bromellite (BeO), beryllium divacancy
functional: DFT-r2SCAN
remark: v_Be–v_Be can rearrange into a lower defect
Eb for V_Be× + V_Be× -> (V_Be-V_Be)× (energy released on pairing): 0.41 eV
Eb for V_Be′ + V_Be× -> (V_Be-V_Be)′ (energy released on pairing): 0.46 eV
Eb for V_Be′ + V_Be′ -> (V_Be-V_Be)′′ (energy released on pairing): -0.14 eV

tetragonal Ba4Sb4Ti (P42/nmc), Cr-for-Ti substitution
functional: r2SCAN+rVV10 with HSE06 band edges
remark: further charges may be stable
number of unpaired electrons in the 0 charge state: 2
number of unpaired electrons in the -1 charge state: 3
number of unpaired electrons in the -2 charge state: 4
number of unpaired electrons in the -3 charge state: 5